compound	functional	remark	std. dev. among sites neighboring voids of the lowest single-hop E$_a$ for O$_2$ migration (charge 0) [eV]
O$_2$ interstitial in amorphous In-Ga oxide with a cation ratio of In:Ga = 1:2	hybrid DFT (HSE06)	a learned potential made the glass; not checked against measurements; it may sooner change its charge at most sites; a lower hop is often missed; one hop doesn't show how mobile it is; the sites that gave a value needn't be typical	0.90
interstitial O$_2$ molecule in amorphous In-Ga-Zn oxide (In:Ga:Zn = 4:1:1)	DD-PBE0	a learned potential made the glass; not checked against measurements; it may sooner change its charge at most sites; a lower hop is often missed; one hop doesn't show how mobile it is; the sites that gave a value needn't be typical	0.88
interstitial O$_2$ molecule in amorphous In-Ga-Zn oxide (In:Ga:Zn = 2:1:2)	DFT (r2SCAN)	a learned potential made the glass; not checked against measurements; it may sooner change its charge at most sites; a lower hop is often missed; one hop doesn't show how mobile it is; the sites that gave a value needn't be typical	0.55
interstitial O$_2$ molecule in amorphous In-Ga-Zn oxide (In:Ga:Zn = 1:4:1)	HSE06 (relaxed in HSE06)	a learned potential made the glass; not checked against measurements; it may sooner change its charge at most sites; a lower hop is often missed; one hop doesn't show how mobile it is	0.82